Ti2MoGe2Si4 [C222] by r²SCAN -> volume 14 Å³ per atom
SrAg2SnS3Se [P1], +1.5% uniaxial strain along [010] by r²SCAN -> volume 25 Å³ per atom